Crystal, Symmetry, System, Method, Result
Hf3PbO8, Immm, -, DFT (PBEsol), cell volume per atom 13 Å3/atom
YNi4Sn, Cmmm, -, WC, "near-Fermi-level density of states (DOS, window half-width ≈ 0.2 eV) 0.763 states/eV per atom"
ordered Zr0.75Ti0.25VGe, I4mm, -, DFT (r2SCAN), lowest ω_opt(Γ) (< 0 if imaginary) 122.9 cm-1
CaZr2TeO8, Cmmm, -3% (001) biaxial strain, SevenNet-l3i5+D3(BJ) (machine-learned potential), strain energy per atom 21.46 meV atom⁻¹; ⟨σ_∥⟩ (tension positive) -8.908 GPa